Simulation summary

Ag2Cu3NiSn2 in Pm, -4.5% uniaxial strain along [010], other dimensions held / DFT (PBE) / mean NN distance: 2.640 Å / shortest bond length from Ni to its first coordination sphere: 2.624 Å / distance from Ni to its farthest first-shell neighbor: 3.130 Å
Sn5Ge5Si2 in Cm, +1.8% shear strain between [100] and [010] / DFT (PBE) / mean NN distance: 2.549 Å / shortest bond length from Ge to its first coordination sphere: 2.455 Å / distance from Ge to its farthest first-shell neighbor: 2.742 Å
AgAuSn<sub>8</sub> in C222, No. 21, on the lattice of NiAuSn8 / DFT-LDA / mean NN distance: 2.786 Å / average Ag-site bond length (8 nearest neighbors): 2.805 Å
LiCuO<sub>2</sub> in P3m1, No. 156, +5.4% shear strain between [11-20] and [0001] / DFT (PBEsol) (remark: doubtful: the cell may not be fully relaxed) / mean NN distance: 1.927 Å / shortest bond length from Cu to its first coordination sphere: 1.934 Å / distance from Cu to its farthest first-shell neighbor: 2.062 Å
InAlAsSb in Pmm2, No. 25, +1.5% biaxial strain in the (100) plane, other dimensions held / DFT (PBE) / mean NN distance: 2.643 Å / shortest bond length from Sb to its first coordination sphere: 2.712 Å / distance from Sb to its farthest first-shell neighbor: 2.840 Å
Hg<sub>2</sub>Cd<sub>2</sub>S<sub>3</sub>Se in P3m1, No. 156, on the lattice of Hg2Zn2S3Se / DFT (PBEsol) / mean NN distance: 2.445 Å / average Cd-site bond length (4 nearest neighbors): 2.449 Å
Ca2ScNbO6 in P4/mmm, on the lattice of Sr2ScNbO6 / DFT (PBEsol) / mean NN distance: 2.115 Å / average Ca-site bond length (12 nearest neighbors): 2.867 Å
Ba<sub>6</sub>In<sub>5</sub>N in R-3c, No. 167, -3.6% biaxial strain in the (11-20) plane, other dimensions held / DFT (PBE) / mean NN distance: 2.861 Å / shortest bond length from N to its first coordination sphere: 2.724 Å / distance from N to its farthest first-shell neighbor: 2.762 Å
SnPt2Se6 in P-3m1, -2.4% uniaxial strain along [1-100], other dimensions held / PBE+D3(BJ) / mean NN distance: 2.568 Å / shortest bond length from Pt to its first coordination sphere: 2.504 Å / distance from Pt to its farthest first-shell neighbor: 2.528 Å
SnPtS<sub>2</sub>Se<sub>2</sub> in P3m1, No. 156, +1.12% shear strain between [11-20] and [0001] / PBE+D3(BJ) / mean NN distance: 2.543 Å / shortest bond length from S to its first coordination sphere: 2.436 Å / distance from S to its farthest first-shell neighbor: 2.612 Å
double perovskite Ba<sub>2</sub>CaMoO<sub>6</sub>, +3% biaxial strain in the (001) plane, other dimensions held / DFT (PBE) / mean NN distance: 2.203 Å / shortest bond length from Ba to its first coordination sphere: 3.042 Å / distance from Ba to its farthest first-shell neighbor: 3.085 Å
Ir2Pt2GeSi3 in Pm, +2% biaxial strain in the (001) plane, other dimensions held / r2SCAN meta-GGA / mean NN distance: 2.420 Å / shortest bond length from Ir to its first coordination sphere: 2.398 Å / distance from Ir to its farthest first-shell neighbor: 3.114 Å
MoO<sub>3</sub> (molybdenum trioxide), nanosheet, +1% biaxial strain in its plane / r2SCAN meta-GGA (remark: doubtful) / mean NN distance: 1.760 Å
TiMoSi4 in Amm2, +2.4% biaxial strain in the (100) plane, other dimensions held / DFT (PBEsol) / mean NN distance: 2.515 Å / shortest bond length from Mo to its first coordination sphere: 2.621 Å / distance from Mo to its farthest first-shell neighbor: 2.979 Å
LaLuO<sub>3</sub> (lanthanum lutetium oxide) in P3m1, No. 156, +1.6% uniaxial strain along [0001] / DFT (PBE) (remark: doubtful) / mean NN distance: 2.284 Å / shortest bond length from O to its first coordination sphere: 2.158 Å
MnCoPdNi in Pmmm, No. 47, -3% biaxial strain in the (100) plane, other dimensions held / DFT (PBE) / mean NN distance: 2.549 Å / shortest bond length from Mn to its first coordination sphere: 2.549 Å / distance from Mn to its farthest first-shell neighbor: 2.578 Å